Computed values

With HSE06+D3(BJ), we obtain for SiTe2 in Ibam (-1.5% biaxial strain in the (001) plane) (remark: doubtful: the gap is so narrow that the bands may be crossed or inverted) a computed electronic band gap of 0.09 eV.
With r2SCAN meta-GGA, we obtain for rhombohedral RbAu₃Si (rubidium gold silicide) in R3m (+1% (112̄0) biaxial strain) (remark: doubtful: the gap is so narrow that the bands may be crossed or inverted) a computed electronic band gap of 0.14 eV.
Calculations on SrMgCu2Hg2 in P-3m1 with DFT-LDA yield a computed electronic band gap of 0.00 eV.
Calculations on SnPtSe4 in Imma with LAK yield a computed electronic band gap of 0.69 eV.
With HSE06 hybrid DFT, we obtain for rhombohedral ordered In₀.₂Ga₀.₂Al₀.₆P in R3m a computed electronic band gap of 1.84 eV.
Calculations on rhombohedral ordered CdS₀.₅Se₀.₅ in R3m (+1.5% (0001) biaxial strain) with HSE06 hybrid DFT yield a computed electronic band gap of 1.65 eV.
With HSE06 hybrid DFT, we obtain for tetragonal Zr-Sn compound ZrSn₂ in I4/mcm a computed electronic band gap of 0.00 eV.
Calculations on trigonal ordered GeS₀.₅SeTe₀.₅ in P3m1 with HISS+SOC yield a computed electronic band gap of 0.00 eV.
Calculations on monoclinic ordered VSe₁.₂₅S₀.₇₅ in Cm with HSE06+D3(BJ) (remark: doubtful: the cell isn't fully relaxed) yield a computed electronic band gap of 0.00 eV.
With r2SCAN meta-GGA, we obtain for tetragonal LuRu₂P₂ (lutetium ruthenium phosphide) in I4/mmm a computed electronic band gap of 0.00 eV.
Calculations on 1T-hafnium disulfide in P3̄m1 with r2SCAN+rVV10 yield a computed electronic band gap of 1.35 eV. Experiment gives HfS2 (P-3m1) a band gap of 2.0 eV (indirect).
With HSE06 hybrid DFT, we obtain for rhombohedral Li₄HgP₂ (lithium mercury phosphide) in R3̄m a computed electronic band gap of 1.06 eV.